a-InGaZnO (In:Ga:Zn = 3:2:1), In atom (bonded to 6 O; 3.65 Å from the defect) at an O vacancy holding one H (charge +1; as H on metal; the missing O was bonded to 1 In, 1 Ga and 1 Zn; nearest metals Ga at 1.7 Å, In at 2.0 Å, Zn at 3.2 Å, Ga at 3.2 Å and In at 3.7 Å) by HSE06 on r²SCAN geometries (remark: such values missed their lab check, which had only other elements; a learned potential made the glass; includes a lasting rearrangement of the glass) → quadrupole coupling C_Q of ¹¹⁵In 156 MHz
amorphous In-Zn oxide (In:Zn = 2:1), In atom (bonded to 6 O; 4.00 Å from the defect) at interstitial H (charge +1; as a hydroxyl; nearest metals Zn at 2.4 Å, In at 2.5 Å, In at 2.6 Å, In at 2.7 Å and Zn at 2.8 Å) by r2SCAN (remark: such values missed their lab check, which had only other elements; a learned potential made the glass) → quadrupole coupling C_Q of ¹¹⁵In 141 MHz, field-gradient asymmetry η 0.54
amorphous In-Ga oxide (In:Ga = 2:1), In atom (bonded to 6 O; 3.65 Å from the defect) at an O vacancy holding one H (charge +1; as H on metal; the missing O was bonded to 2 In and 2 Ga; nearest metals Ga at 1.8 Å, Ga at 2.6 Å, In at 2.7 Å, Ga at 3.5 Å and Ga at 3.5 Å) by r2SCAN (remark: such values missed their lab check, which had only other elements; a learned potential made the glass; includes a lasting rearrangement of the glass) → quadrupole coupling C_Q of ¹¹⁵In -162 MHz, field-gradient asymmetry η 0.89
amorphous InZnO_x (In/Zn = 5/1), In atom (bonded to 5 O at 2.06 to 2.30 Å) (the higher in coupling of 2 such), sample 5, generated by quenching, no defect introduced by LAK on r²SCAN geometries (remark: such values missed their lab check, which had only other elements; a learned potential made the glass) → quadrupole coupling C_Q of ¹¹⁵In 213 MHz
amorphous InGaO_x (In/Ga = 3/1), In atom (bonded to 6 O at 2.11 to 2.31 Å), sample 8, generated by quenching, no defect introduced by LAK on r²SCAN geometries (remark: such values missed their lab check, which had only other elements; a learned potential made the glass) → quadrupole coupling C_Q of ¹¹⁵In 126 MHz
a-InGaZnO (In:Ga:Zn = 2:3:1), In atom (bonded to 6 O at 2.11 to 2.43 Å), sample 8, generated by quenching, no defect introduced by r²SCAN with semicore states (remark: such values missed their lab check, which had only other elements; a learned potential made the glass) → quadrupole coupling C_Q of ¹¹⁵In -204 MHz
amorphous InGaO_x (In/Ga = 1/2), In atom (bonded to 6 O at 2.03 to 2.52 Å), sample 7, generated by quenching, no defect introduced by LAK on r²SCAN geometries (remark: such values missed their lab check, which had only other elements; a learned potential made the glass) → quadrupole coupling C_Q of ¹¹⁵In -298 MHz